Computed values

According to LAK on r²SCAN geometries, a Zn atom (bonded to 4 O; 3.73 Å from the defect) at an O vacancy holding one H (charge +1; as H on metal; the missing O was bonded to 2 In and 2 Ga; nearest metals Ga at 1.9 Å, In at 2.2 Å, Ga at 2.6 Å, In at 2.8 Å and In at 3.5 Å) in amorphous InGaZnO4 (cooled at 270 K/ps) (remark: such values missed their lab check; a learned potential made the glass; the sign means little, as η is near 1) has a quadrupole coupling C_Q of ⁶⁷Zn of 13.2 MHz.
At the r2SCAN meta-GGA level, a Zn atom (bonded to 4 O; 3.60 Å from the defect) at an O vacancy (charge 0; the missing O was bonded to 2 In and 2 Zn; nearest metals Zn at 1.6 Å, Zn at 1.7 Å, In at 1.9 Å, In at 2.6 Å and Ga at 3.4 Å) in amorphous multicomponent oxide with In, Ga and Zn cations in a mole ratio of 2:1:2 (remark: such values missed their lab check; a learned potential made the glass) shows a quadrupole coupling C_Q of ⁶⁷Zn of 9.8 MHz and a field-gradient asymmetry η of 0.62.
At the HSE06 on r²SCAN geometries level, a Zn atom (bonded to 5 O; 3.13 Å from the defect) at interstitial H (charge +1; as a hydroxyl; nearest metals Ga at 2.5 Å, In at 2.5 Å, In at 2.6 Å, Ga at 2.7 Å and In at 2.8 Å) in amorphous multicomponent oxide with In, Ga and Zn cations in a mole ratio of 4:2:3 (remark: such values missed their lab check; a learned potential made the glass) shows a quadrupole coupling C_Q of ⁶⁷Zn of -18.5 MHz.
According to r²SCAN with semicore states, a Zn atom (bonded to 4 O at 1.93 to 2.01 Å) in amorphous In-Ga-Zn oxide (In:Ga:Zn = 5:1:3) (defect-free, quenched sample 4) (remark: such values missed their lab check; a learned potential made the glass; the sign means little, as η is near 1) has a quadrupole coupling C_Q of ⁶⁷Zn of 13.7 MHz.
At the LAK on r²SCAN geometries level, a Zn atom (bonded to 4 O at 1.95 to 2.05 Å) (the higher in coupling of 2 such) in amorphous ternary oxide containing indium and zinc in a mole ratio of 1 to 3 (defect-free, quenched sample 4) (remark: such values missed their lab check; a learned potential made the glass) shows a quadrupole coupling C_Q of ⁶⁷Zn of 19.1 MHz.
According to HSE06 on r²SCAN geometries, a Zn atom (bonded to 4 O; to 5 O without the defect; 3.67 Å from the defect) at interstitial H (charge -1; as a hydroxyl; nearest metals Zn at 2.4 Å, Ga at 2.6 Å, Ga at 2.7 Å, Zn at 3.0 Å and Ga at 3.0 Å) in amorphous multicomponent oxide with In, Ga and Zn cations in a mole ratio of 1:1:2 (remark: such values missed their lab check; a learned potential made the glass; metals trap two of the electrons, and in HSE06 such forms are almost never as stable as charge +1) has a quadrupole coupling C_Q of ⁶⁷Zn of -30.7 MHz.
According to LAK on r²SCAN geometries, a Zn atom (bonded to 4 O; 3.18 Å from the defect) at interstitial H (charge -1; as H on metal; nearest metals Zn at 1.9 Å, In at 2.0 Å, In at 2.2 Å, Zn at 3.2 Å and Ga at 3.3 Å) in amorphous multicomponent oxide with In, Ga and Zn cations in a mole ratio of 5:1:6 (remark: such values missed their lab check; a learned potential made the glass; usually not the lowest form at this charge) has a quadrupole coupling C_Q of ⁶⁷Zn of -26.3 MHz.
According to LAK on r²SCAN geometries, a Zn atom (bonded to 4 O at 1.91 to 2.10 Å) in amorphous multicomponent oxide with In, Ga and Zn cations in a mole ratio of 1:2:1 (defect-free, quenched sample 2) (remark: such values missed their lab check; a learned potential made the glass) has a quadrupole coupling C_Q of ⁶⁷Zn of 20.2 MHz.
According to r²SCAN with semicore states, a Zn atom (bonded to 4 O at 1.94 to 2.02 Å) (the 3rd highest in coupling of 3 such) in amorphous ternary oxide containing gallium and zinc in a mole ratio of 1 to 2 (defect-free, quenched sample 2) (remark: such values missed their lab check; a learned potential made the glass) has a quadrupole coupling C_Q of ⁶⁷Zn of -19.5 MHz.
According to r2SCAN meta-GGA, a Zn atom (bonded to 4 O; 3.37 Å from the defect) at an O vacancy (charge +2; the missing O was bonded to 2 In and 2 Zn; nearest metals In at 2.2 Å, Zn at 2.3 Å, Zn at 2.4 Å, In at 2.6 Å and Zn at 3.4 Å) in amorphous ternary oxide containing indium and zinc in a mole ratio of 1 to 2 (remark: such values missed their lab check; a learned potential made the glass; includes a lasting rearrangement of the glass) has a quadrupole coupling C_Q of ⁶⁷Zn of -15.2 MHz and a field-gradient asymmetry η of 0.85.
According to LAK on r²SCAN geometries, a Zn atom (bonded to 4 O; 2.40 Å from the defect) at an O vacancy (charge +2; the missing O was bonded to 1 In and 3 Zn; nearest metals Zn at 2.4 Å, Zn at 2.4 Å, Zn at 2.4 Å, In at 2.6 Å and Zn at 3.1 Å) in amorphous multicomponent oxide with In, Ga and Zn cations in a mole ratio of 1:1:4 (remark: such values missed their lab check; a learned potential made the glass; includes a lasting rearrangement of the glass) has a quadrupole coupling C_Q of ⁶⁷Zn of 26.5 MHz.
At the LAK on r²SCAN geometries level, a Zn atom (bonded to 5 O; 3.35 Å from the defect) at an O vacancy holding one H (charge -1; as H on metal; the missing O was bonded to 1 Ga and 2 Zn; nearest metals Zn at 1.8 Å, Zn at 2.1 Å, Zn at 2.7 Å, Zn at 2.7 Å and Ga at 2.9 Å) in amorphous ternary oxide containing gallium and zinc in a mole ratio of 1 to 5 (remark: such values missed their lab check; a learned potential made the glass; metals trap two of the electrons, and in HSE06 such forms are almost never as stable as charge +1) shows a quadrupole coupling C_Q of ⁶⁷Zn of 22.0 MHz.
At the r2SCAN meta-GGA level, a Zn atom (bonded to 4 O; 3.29 Å from the defect) at interstitial H (charge -1; as a hydroxyl; nearest metals Zn at 2.6 Å, Ga at 2.6 Å, In at 2.8 Å, Ga at 2.9 Å and Zn at 3.3 Å) in amorphous In-Ga-Zn oxide (In:Ga:Zn = 3:2:1) (remark: such values missed their lab check; a learned potential made the glass; metals trap two of the electrons, and in HSE06 such forms are almost never as stable as charge +1; includes a lasting rearrangement of the glass) shows a quadrupole coupling C_Q of ⁶⁷Zn of 23.3 MHz and a field-gradient asymmetry η of 0.41.
At the HSE06 on r²SCAN geometries level, a Zn atom (neighbours O at 1.92, 1.99 and 2.00 Å; nearest metal Zn at 2.80 Å; 3.41 Å from the defect) at an O vacancy (charge +2; the missing O was bonded to 2 In, 1 Ga and 1 Zn; nearest metals In at 2.2 Å, Ga at 2.3 Å, In at 2.3 Å, Zn at 2.9 Å and Zn at 3.4 Å) in amorphous multicomponent oxide with In, Ga and Zn cations in a mole ratio of 2:1:3 (remark: such values missed their lab check; a learned potential made the glass; includes a lasting rearrangement of the glass) shows a quadrupole coupling C_Q of ⁶⁷Zn of 33.9 MHz and a field-gradient asymmetry η of 0.26.
According to HSE06 on r²SCAN geometries, a Zn atom (bonded to 5 O; 3.57 Å from the defect) at interstitial H (charge -1; as H on metal; nearest metals In at 1.8 Å, In at 2.3 Å, Zn at 2.4 Å, Zn at 3.0 Å and Zn at 3.1 Å) in amorphous multicomponent oxide with In, Ga and Zn cations in a mole ratio of 2:1:1 (remark: such values missed their lab check; a learned potential made the glass; usually not the lowest form at this charge) has a quadrupole coupling C_Q of ⁶⁷Zn of -26.8 MHz.
According to HSE06 on r²SCAN geometries, a Zn atom (bonded to 4 O at 1.92 to 2.01 Å) in amorphous multicomponent oxide with In, Ga and Zn cations in a mole ratio of 1:3:6 (defect-free, quenched sample 3) (remark: such values missed their lab check; a learned potential made the glass; the sign means little, as η is near 1) has a quadrupole coupling C_Q of ⁶⁷Zn of -13.8 MHz.
At the LAK on r²SCAN geometries level, a Zn atom (bonded to 5 O at 1.95 to 2.33 Å) in amorphous multicomponent oxide with In, Ga and Zn cations in a mole ratio of 1:4:1 (defect-free, quenched sample 2) (remark: such values missed their lab check; a learned potential made the glass) shows a quadrupole coupling C_Q of ⁶⁷Zn of -15.7 MHz.
According to LAK on r²SCAN geometries, a Zn atom (bonded to 4 O; 2.79 Å from the defect) at interstitial H (charge -1; as H on metal; nearest metals Ga at 1.6 Å, Ga at 2.5 Å, Zn at 2.8 Å, Zn at 2.9 Å and Zn at 3.4 Å) in amorphous multicomponent oxide with In, Ga and Zn cations in a mole ratio of 1:3:2 (remark: such values missed their lab check; a learned potential made the glass; usually not the lowest form at this charge; includes a lasting rearrangement of the glass) has a quadrupole coupling C_Q of ⁶⁷Zn of -13.6 MHz.
At the r2SCAN meta-GGA level, a Zn atom (bonded to 5 O; 3.35 Å from the defect) at an O vacancy (charge +2; the missing O was bonded to 2 In and 2 Zn; nearest metals In at 2.0 Å, Zn at 2.3 Å, Zn at 2.3 Å, In at 3.0 Å and Zn at 3.4 Å) in amorphous multicomponent oxide with In, Ga and Zn cations in a mole ratio of 3:1:1 (remark: such values missed their lab check; a learned potential made the glass; includes a lasting rearrangement of the glass) shows a quadrupole coupling C_Q of ⁶⁷Zn of -14.6 MHz and a field-gradient asymmetry η of 0.59.
At the HSE06 on r²SCAN geometries level, a Zn atom (bonded to 5 O; 2.77 Å from the defect) at interstitial H (charge +1; as a hydroxyl; nearest metals Ga at 2.4 Å, Zn at 2.8 Å, In at 2.8 Å, In at 3.4 Å and In at 3.5 Å) in amorphous multicomponent oxide with In, Ga and Zn cations in a mole ratio of 2:3:1 (remark: such values missed their lab check; a learned potential made the glass) shows a quadrupole coupling C_Q of ⁶⁷Zn of -34.7 MHz.
According to HSE06 on r²SCAN geometries, a Zn atom (bonded to 4 O at 1.90 to 2.03 Å) in amorphous ternary oxide containing gallium and zinc in a mole ratio of 2 to 1 (defect-free, quenched sample 1) (remark: such values missed their lab check; a learned potential made the glass) has a quadrupole coupling C_Q of ⁶⁷Zn of 32.0 MHz.
At the LAK on r²SCAN geometries level, a Zn atom (bonded to 4 O; 2.92 Å from the defect) at an O vacancy holding one H (charge -1; as H on metal; the missing O was bonded to 2 Ga and 2 Zn; nearest metals Ga at 1.3 Å, Zn at 1.8 Å, Zn at 2.1 Å, Zn at 3.2 Å and Zn at 3.4 Å) in amorphous ternary oxide containing gallium and zinc in a mole ratio of 1 to 1 (remark: such values missed their lab check; a learned potential made the glass; metals trap two of the electrons, and in HSE06 such forms are almost never as stable as charge +1) shows a quadrupole coupling C_Q of ⁶⁷Zn of -29.5 MHz.
According to LAK on r²SCAN geometries, a Zn atom (bonded to 4 O at 1.94 to 2.00 Å) in amorphous In-Ga-Zn oxide (In:Ga:Zn = 3:1:2) (defect-free, quenched sample 4) (remark: such values missed their lab check; a learned potential made the glass) has a quadrupole coupling C_Q of ⁶⁷Zn of 22.0 MHz.